Simulation summary

When the reaction [C3H4F3S]* + HfCl4 → Cl* + [C3H4F3S]HfCl3 at a full inhibitor layer of CF3C2H4SH (bound by CF3C2H4SH + OH* → C3H4SF3* + H2O; 3.3 per nm²), less one molecule per cell, on amorphous HfO2 with 6.7 OH per nm² (1.19 nm² cell) is calculated with optB88-vdW//r2SCAN+rVV10 (remark: not checked against measurements; from a constrained structure, not a true saddle; one patch of a glass that a learned potential made; the constraint may raise the top; the products lie above the transition state), the saddle-point energy relative to the isolated reactants is 0.04 eV.